Computed values

We ran r2SCAN on Rb3NaPb4 (Cmcm) and found that its a-axis hole effective mass is 0.089 mₑ and its hole mass parallel to the c-axis is 1.5 mₑ.